First-principles data

We ran DD-PBE0 on HSE06 geometries on the S–F complex (S_O–F_O) in monoclinic HfO₂ (#14) (charge 0, spin 1/2, on the O site with 3 Hf at a mean 2.08 Å and the O site with 3 Hf at a mean 2.08 Å, about C1 symmetry, nucleus: Hf with 5 O at 2.12 to 2.20 Å, 1 F at 2.30 Å and 1 S at 2.40 Å, with the most spin) (remark: this charge is never the stable one) and found that its net spin on the atom (in its Voronoi cell) is 0.360 electrons.